Computed values

Task: estimate the GGA-PBEsol result for CdMgHg2S3Se [Pm].
Answer: maximum zone-centre phonon frequency ω_max of the modelled cell 327.8 cm^-1 and mixing energy relative to CdHg₃S₃Se and CdMg₃S₃Se in the Amm2 structure 7.673 meV atom⁻¹

Q: What does SCAN+rVV10 give for a MgScGa(101̄0) slab [P6₃/mmc, hexagonal] (4.1 Å thick)?
A: The electron work function is 3.49 eV.

Task: estimate the r2SCAN+D3(BJ)+SOC result for a BaZnTiSe₄(101) slab [P4/nbm, tetragonal] (9.6 Å thick) (remark: doubtful: it includes the strain energy of another functional's geometry).
Answer: surface energy γ 0.57 J/m2

Q: What does GGA-PBEsol give for Ti₃B₃N [Cmcm, orthorhombic]?
A: The lowest zone-center optical phonon frequency (negative if imaginary) is 138.5 cm^-1.

Q: What does PBEsol+D3(BJ) give for a Sr₂AgBi(110) slab [Fm3̄m, cubic] (8.4 Å thick)?
A: The electron work function is 2.50 eV.

Q: What does SOGGA give for Co9PdB4P2 [C2/m] (far pair)?
A: The N(E) within ~0.4 eV of EF is 0.972 states/eV per atom, the spin polarization near the Fermi level is -18.57 %, the net μ_spin per cell is 5.781 μ_B and the largest single-site spin moment (m_max) is 0.453 μ_B.

Task: estimate the TM result for a (100) film of ZrPd₂Zn₂ (thickness t ≈ 11 Å (ordered-cell indices)).
Answer: electron work function 4.54 eV

Task: estimate the MVS result for P_C (site 1 of 2) in Ti₄C₃Sb [P6₃/mmc, hexagonal] (with 5.56% phosphorus).
Answer: N(E) within ~0.4 eV of EF 0.426 states/eV per atom

Task: estimate the TM result for Ti3Ta2NbRu6 [P4mm].
Answer: N(E) within ~0.4 eV of EF 1.021 states/eV per atom

Q: What does HSE06 hybrid DFT give for a Sc₄Pd₅Ag(110) slab [P4/mmm, tetragonal] (7.0 Å thick) (remark: doubtful: it includes the strain energy of another functional's geometry)?
A: The surface energy γ is 1.22 J/m2.

Task: estimate the DFT-LDA result for v_La⁰ (next to 6 Al, 2 Au and 3 La) in La₃AuAl₃ [C2/m, monoclinic] (supercell size: 42 atoms).
Answer: N(E) within ~0.4 eV of EF 0.723 states/eV per atom

Q: What does r2SCAN meta-GGA give for Mg_W in W₂C [P3̄1m, trigonal] (1 out of 18)?
A: The unit-cell edge length a is 5.218 Å, the lattice parameter c is 4.770 Å, the ⟨dNN⟩ (dopant site, 3-fold coordination) is 2.167 Å and the ΔV/V (per-atom volumes) is 0.288 %.

Task: estimate the GGA-PBEsol result for a CaAg₂GaS₄(100) slab [I4̄2m, tetragonal] (13.6 Å thick).
Answer: surface energy γ 0.42 J/m2

Q: What does GGA-PBEsol give for Cᵢ⁰ in ordered Si₁.₅Ge₀.₅C [P4̄m2, tetragonal] (supercell size: 48 atoms)?
A: The N(E) within ~0.4 eV of EF is 0.181 states/eV per atom.

Q: What does PET-OMAD-S (machine-learned potential) give for CuAgGeS3 [P1]?
A: The volume per atom is 19.6 Å^3/atom.

Task: estimate the r2SCAN meta-GGA result for Pd₆Sb₂P [P31m, trigonal].
Answer: unit-cell edge length a 6.910 Å and lattice parameter c 3.605 Å

Q: What does r2SCAN meta-GGA give for Sn_Si in MgLaPdSi₂ [I4̄m2, tetragonal] (1 out of 10)?
A: The N(E) within ~0.4 eV of EF is 0.256 states/eV per atom.

Q: What does r2SCAN meta-GGA give for Va_S⁰ (next to 2 Mo and 1 V) in a sheet of VMoNbS₆ (supercell size: 27 atoms, reference: pure elements)?
A: The E_form is 2.54 eV.

Task: estimate the GAM result for Sb_S (next to 1 Li) in Li₂ThTl₂S₄ [C2/m, monoclinic] (1 out of 16).
Answer: net μ_spin per cell 1.003 μ_B and largest single-site spin moment (m_max) 0.233 μ_B

Task: estimate the HSE06 hybrid DFT result for Sb_Mo in Mo₂GaC MAX phase [P6₃/mmc, hexagonal] (1 out of 16).
Answer: N(E) within ~0.4 eV of EF 0.454 states/eV per atom

Q: What does mTASK give for a CsInBr₂(001) slab [C2/c, monoclinic] (10.0 Å thick)?
A: The ionization potential is 4.56 eV.

Task: estimate the rVV10 result for a sheet of TaMoReSe₆ [Cm, monoclinic] (2 ML).
Answer: calculated energy band gap 0.72 eV

Q: What does rSCAN give for a FeGaAl(110) slab [I4mm, tetragonal] (10.7 Å thick)?
A: The calculated energy band gap is 0.00 eV.

Task: estimate the DFT-LDA result for a (10-10) film of Sc₂Co₃Al (~9 Å thick, indexed on the ordered crystal's axes, outermost Co replaced by Ir) (remark: doubtful).
Answer: electron work function 3.30 eV